Computed values

With EAM (force field), we obtain for AgCu₈ (space group R3̄, rhombohedral) a shear modulus (Hill average) of 20.78 GPa, a Young's modulus (Hill average) of 58.81 GPa, an energy relative to the I4/mmm structure of 13.85 meV/atom, a Poisson's ratio (Hill average) of 0.415, a longitudinal speed of sound in a polycrystal of 3.976 km/s and a transverse speed of sound in a polycrystal of 1.515 km/s.
With PBEsol, we obtain for ScB₃N₄ (space group P4̄3m, cubic) (ordered variant in P4̄2m) (remark: doubtful: a label or description may not fit the structure that was computed) an extinction coefficient at 193 nm of 0.994.
Calculations on FeCo₁₀Ni (space group Pmm2, orthorhombic) with PET-OMat-S (machine-learned potential) yield a bulk modulus of 109 GPa.
With BEEF-vdW, we obtain for HfTa₂VC₃ (space group R3m, rhombohedral) ((0001) in-plane biaxial strain of +1%) a volume of 12.4 Å³ per atom.